First-principles data

Compound  Functional  Remark  Result
crystalline W3VC4 gate electrode on Al2O3  r2SCAN  a learned potential made the glass  Φ_m,vac (separated metal slab) 4.180 eV; rigid work of separation 0.970 J/m2
Pt3Ir on amorphous ZrO2  r2SCAN  a learned potential made the glass  Φ_m,vac (separated metal slab) 5.327 eV; rigid work of separation 1.575 J/m2
largely disordered Be3Ta on amorphous HfO2 with 4.5 O/nm² between them  r2SCAN  a learned potential made the glass  Φ_m,vac (separated metal slab) 4.145 eV
crystalline Nb3HfC4 gate electrode on ZrO2, with 4.5 interfacial O atoms per nm²  r2SCAN  a learned potential made the glass  Φ_m,vac (separated metal slab) 5.138 eV
crystalline W3ZrC4 gate electrode on Al2O3, with 4.5 interfacial O atoms per nm²  r2SCAN  a learned potential made the glass  Φ_m,vac (separated metal slab) 4.824 eV
crystalline Mo3W on amorphous ZrO2 with 2 O/nm² between them  r2SCAN  a learned potential made the glass  Φ_m,vac (separated metal slab) 4.902 eV; rigid work of separation 2.797 J/m2
crystalline Nb3Zn on amorphous ZrO2  r2SCAN  a learned potential made the glass  Φ_m,vac (separated metal slab) 4.201 eV; rigid work of separation 3.182 J/m2
largely disordered AlLu gate electrode on HfO2, with 4.5 interfacial O atoms per nm²  r2SCAN  a learned potential made the glass  Φ_m,vac (separated metal slab) 3.364 eV
crystalline AlW gate electrode on Al2O3, with 2 interfacial O atoms per nm²  r2SCAN  a learned potential made the glass  Φ_m,vac (separated metal slab) 4.652 eV; rigid work of separation 2.124 J/m2
crystalline Mo3VC4 gate electrode on ZrO2  r2SCAN  a learned potential made the glass  Φ_m,vac (separated metal slab) 4.171 eV; rigid work of separation 1.287 J/m2
crystalline IrTa gate electrode on Al2O3, with 4.5 interfacial O atoms per nm²  r2SCAN  a learned potential made the glass  Φ_m,vac (separated metal slab) 5.403 eV; rigid work of separation 3.101 J/m2
crystalline NbC gate electrode on HfSiO4, with 4.5 interfacial O atoms per nm²  r2SCAN  a learned potential made the glass  Φ_m,vac (separated metal slab) 4.914 eV
CoNb gate electrode on ZrO2  r2SCAN  a learned potential made the glass  Φ_m,vac (separated metal slab) 3.923 eV; rigid work of separation 3.003 J/m2
crystalline CuRu gate electrode on HfSiO4, with 7 interfacial O atoms per nm²  r2SCAN  a learned potential made the glass  Φ_m,vac (separated metal slab) 5.793 eV; rigid work of separation 1.029 J/m2
Lu3Zn gate electrode on HfO2  r2SCAN  a learned potential made the glass  Φ_m,vac (separated metal slab) 3.141 eV; rigid work of separation 4.135 J/m2
largely disordered Tl3Tc gate electrode on HfO2, with 2 interfacial O atoms per nm²  r2SCAN  a learned potential made the glass  Φ_m,vac (separated metal slab) 4.033 eV; rigid work of separation 1.364 J/m2
Nb3Ti gate electrode on HfO2  r2SCAN  a learned potential made the glass  Φ_m,vac (separated metal slab) 3.839 eV; rigid work of separation 3.412 J/m2
crystalline Nb3ZrC4 gate electrode on Al2O3, with 4.5 interfacial O atoms per nm²  r2SCAN  a learned potential made the glass  Φ_m,vac (separated metal slab) 4.701 eV
crystalline MoNb gate electrode on HfO2, with 4.5 interfacial O atoms per nm²  r2SCAN  a learned potential made the glass  Φ_m,vac (separated metal slab) 5.032 eV; rigid work of separation 2.797 J/m2
crystalline W3Pt gate electrode on Al2O3, with 4.5 interfacial O atoms per nm²  r2SCAN  a learned potential made the glass  Φ_m,vac (separated metal slab) 5.369 eV; rigid work of separation 2.268 J/m2
Ir3Zr on amorphous ZrO2  r2SCAN  a learned potential made the glass  Φ_m,vac (separated metal slab) 3.841 eV; rigid work of separation 3.227 J/m2
crystalline Zr3AlN4 gate electrode on Al2O3  r2SCAN  a learned potential made the glass  Φ_m,vac (separated metal slab) 4.645 eV; rigid work of separation 1.986 J/m2
crystalline Mo3Ta gate electrode on HfSiO4, with 4.5 interfacial O atoms per nm²  r2SCAN  a learned potential made the glass  Φ_m,vac (separated metal slab) 5.002 eV; rigid work of separation 1.793 J/m2
PtRh gate electrode on ZrO2  r2SCAN  a learned potential made the glass  Φ_m,vac (separated metal slab) 5.028 eV; rigid work of separation 1.642 J/m2
crystalline Nb3MoC4 gate electrode on HfSiO4, with 7 interfacial O atoms per nm²  r2SCAN  a learned potential made the glass  Φ_m,vac (separated metal slab) 5.208 eV
crystalline Ti3VC4 gate electrode on Al2O3, with 4.5 interfacial O atoms per nm²  r2SCAN  a learned potential made the glass  Φ_m,vac (separated metal slab) 4.617 eV
OsSr gate electrode on HfO2  r2SCAN  a learned potential made the glass  Φ_m,vac (separated metal slab) 2.615 eV; rigid work of separation 2.353 J/m2
crystalline ZrN gate electrode on HfO2, with 7 interfacial O atoms per nm²  r2SCAN  a learned potential made the glass  Φ_m,vac (separated metal slab) 4.700 eV
crystalline W3AlC4 gate electrode on HfO2, with 4.5 interfacial O atoms per nm²  r2SCAN  a learned potential made the glass  Φ_m,vac (separated metal slab) 5.238 eV
largely disordered AuZn on amorphous ZrO2 with 4.5 O/nm² between them  r2SCAN  a learned potential made the glass  Φ_m,vac (separated metal slab) 5.637 eV
crystalline MoTaC2 gate electrode on Al2O3, with 2 interfacial O atoms per nm²  r2SCAN  a learned potential made the glass  Φ_m,vac (separated metal slab) 5.551 eV; rigid work of separation 2.326 J/m2
largely disordered CaRu on amorphous ZrO2 with 2 O/nm² between them  r2SCAN  a learned potential made the glass  Φ_m,vac (separated metal slab) 2.961 eV; rigid work of separation 3.857 J/m2